Simulation summary

When CoAgAl2 (I-4m2, no. 119) is calculated with DFT (r2SCAN), the average volume per atom is 13.7 Å^3/atom.